{"formula": "dried amorphous SiO2, with strained, exposed Si and 1.4 free OH per nm²", "case": "O atom (in C3H5O2; bonded to C) of reacted EtCOOH (split into C3H5O2 (on Si) and H (on O)), coverage 0.69 per nm²", "xc": "PBEsol ΔSCF on r2SCAN+rVV10 geometries", "remark": "its lab check passed, but had no case like this; one small patch, and a learned potential made the glass; the surface is metastable, as it has a lower form; other products may be lower", "core-level O 1s binding energy (from the vacuum level of the adsorbate-free surface, calibrated to one measured line) [eV]": 538.04, "core-level O 1s binding-energy shift (relative to the substrate's own line) [eV]": -0.13}